With r2SCAN ΔSCF on r2SCAN+rVV10 geometries, we obtain for a Ta atom (in C6H18N3Ta; bonded to 3 N, and to O of the surface) of the adsorbed product of the step O-Ta(NMe2)4* + H → O-Ta(NMe2)3* + HNMe2 (earlier: Ta(NMe2)5 binds at O-H and loses NMe2 as HNMe2) on hydroxylated α-cristobalite SiO2(101) (single silanols, 4.9 OH/nm²) (surface coverage 0.61 nm⁻²) (remark: not checked against measurements; the product may have lower forms; about the mean of a spin-split line; less sure for a transition metal in a compound) a core-level Ta 4f7/2 binding-energy shift (relative to Ta bonded to 5 N in gaseous Ta(NMe2)5) of 0.33 eV, an initial-state part of the Ta 4f7/2 shift (relative to Ta bonded to 5 N in gaseous Ta(NMe2)5) of 0.42 eV and a final-state (screening) part of the Ta 4f7/2 shift (relative to Ta bonded to 5 N in gaseous Ta(NMe2)5) of -0.09 eV.

Calculations on rhenium replacing magnesium in rock-salt magnesium oxide (charge +2, spin 3/2, about Oh symmetry, nucleus: Mg with 6 O at 2.05 to 2.15 Å, 3.04 Å from the atom with the most spin, mean of 12 alike) with DD-PBE0 on HSE06 geometries yield a quadrupole coupling eQVzz/h of ²⁵Mg of -2.17 MHz and a net spin on the atom (in its Voronoi cell) of 0.002 electrons.

Calculations on InGaZnO4 (R3m) containing 1.4×10²¹ cm⁻³ of Re_In defects (11.1% of In sites) (crystal with separate Ga and Zn layers, neutral dopants in a periodic supercell, undoped r2SCAN lattice parameters, without SOC) with TASK on r2SCAN geometries (remark: not checked against measurements) yield a Fermi level above the conduction band edge (undoped host with as many electrons in jellium) of 1.261 eV.

With HISS, we obtain for an oxygen interstitial in hexagonal lanthanum oxide (P-3m1, #164) (μ_tot(q = -1) = 1 μB, μ_tot(q = -2) = 0 μB) (remark: one charge is never the lowest (negative U); such values missed their lab check) a vertical emission energy if radiative (electron capture at charge -1) of 2.28 eV and a vertical photoionization energy (electron release from charge -2) of 5.07 eV.

Calculations on an intermediate in the gas-phase ligand-exchange reaction WO2Cl2 + AlH(CH3)2 → WH(O)2Cl + Al(CH3)2Cl (total spin 0, having both the existing and the new bonds) with ωB97X-D3(BJ) yield an entropy at 298 K and 1 bar relative to the separated reactants of -171.4 J/(mol K), a W-Al distance (additional bond between the two reactants) of 3.09 Å, a W-Al Mayer bond order (additional bond between the two reactants) of 0.17 and a total Hirshfeld charge on the first reactant's atoms of -0.09 e.

With DFT (r2SCAN), we obtain for a substitutional tungsten dopant in aluminum (Fm-3m, #225) (remark: not checked against measurements) a solution energy (against bulk W) of -0.35 eV.

With G0W0 from r2SCAN + r2SCAN relaxation energies, we obtain for a boron interstitial defect in ordered In0.25Al0.75As (P-43m, #215) (atomically ordered alloy) (remark: a lower state may be missing; a charge may not be stable; not converged with the cell's size; not checked against measurements) a transition level above valence band (+1/0) of 1.65 eV and a transition level above valence band (0/-1) of 1.56 eV.

With rev-vdW-DF2, we obtain for the loss of one H atom from adsorbed CH3CH2I to the Ru(0001) surface, leaving CH3CHI* and H*, at a C2H5 precoverage of 4.9 per nm² (surface cell area 1.02 nm²) (remark: this method missed its lab check on clean surfaces' barriers; the layer has a lower arrangement that the search missed; the barrier may be too high, as the path starts above the reactants' lowest state; the layer rearranges into a higher form than its reference, and a lower one may exist; the search may have missed a lower arrangement of the layer; a reactant or product has no intact minimum; the clean surface's value is doubtful) an energy of the transition state less that on the clean surface, both relative to the gas of 1.90 eV.